According to r2SCAN+rVV10, a substrate-free Hf₀.₅Zr₀.₅O₂ film 6 cation layers thick, cut parallel to the (101) plane of the tetragonal P42/nmc crystal (indexed on a 3.6 × 3.6 × 5.2 Å cell, Hf and Zr in alternate planes, bare, doped with 1 Ce for Hf per 45 Å² cell, dopants in the outermost cation layer) (remark: not checked against measurements) has a solution energy (taking up fluorite CeO2 and giving off monoclinic HfO2) of -0.826 eV per Ce and a change on doping in the vacuum-level step (face near the dopants minus far face) of -0.37 eV.
According to r2SCAN on r2SCAN+rVV10 geometries, a free-standing (100) film of 6 cation layers cut from polar orthorhombic (Pca21) HfO2 (polar axis c, 1×2 cell, bare, doped with 1 Ce for Hf per 51 Å² cell, dopants in the middle layers) (remark: not checked against measurements) has a solution energy (taking up fluorite CeO2 and giving off monoclinic HfO2) of 0.681 eV per Ce and a magnitude of the change on doping in the vacuum-level step of 0.10 eV.
According to r2SCAN on r2SCAN+rVV10 geometries, a substrate-free ZrO₂ film 6 cation layers thick, cut parallel to the (101) plane of the tetragonal P42/nmc crystal (Miller indices referred to the 3.6 × 3.6 × 5.2 Å cell, unpassivated, 1 Ce_Zr per 45 Å² surface cell, dopants in the middle layers) (remark: not checked against measurements) has a solution energy (taking up fluorite CeO2 and giving off monoclinic ZrO2) of 0.354 eV per Ce and a magnitude of the change on doping in the vacuum-level step of 0.01 eV.